We ran DFT-HSE06 on MgZnS2 [P-4m2] (+0.75% biaxial strain in the (001) plane) and found that its calculated smallest valence-to-conduction band gap at the same k-point is 3.724 eV, its strain energy per atom is 0.457 meV atom⁻¹ and its avg. in-plane stress (+ = tension) is 0.541 GPa.
We ran DFT-PBEsol on Al3 Hf2 Mn4 [P-3m1, #164] (spins antiparallel between neighbouring (11-20) planes) and found that its calculated bandgap energy is 0.00 eV.
When MnFe8Pt2Pd [Amm2] is calculated with DFT-r2SCAN (remark: not the ground state), the average DOS within approximately ±0.4 eV of the Fermi level is 0.726 states/eV per atom, the spin polarization near E_F is -64.64 % and the largest single-site spin moment (m_max) is 3.856 μ_B.
When Sc2CoAl [P4/mmm] is calculated with DFT (LDA), the bulk modulus is 104 GPa.
We ran DFT-HSE06 on Ge1 Na1 Nb1 O6 Sr1 [F-43m, #216] and found that its theoretical density is 5.412 g/cm^3, its mean NN distance is 2.062 Å, its unit cell dimension a is 7.701 Å and its mean bond length between the Ge site and its 6 nearest neighbours is 1.887 Å.
When Bi2ScS4Cl [C2/m] is calculated with DFT-PBEsol, the polycrystalline shear wave velocity is 2.336 km/s and the elastic Debye temperature θ_D is 274.6 K.
We ran PBEsol+SOC on C2 Co1 Gd1 [Cc, #9] and found that its average DOS within approximately ±0.2 eV of the Fermi level is 0.306 states/eV per atom, its largest single-site spin moment (m_max) is 6.722 μ_B and its maximum absolute local orbital moment is 0.038 μ_B.
When tin disulfide [Fd-3m, #227] (at 3 gigapascals) is calculated with DFT-PBEsol, the volume is 21.7 Å³/atom.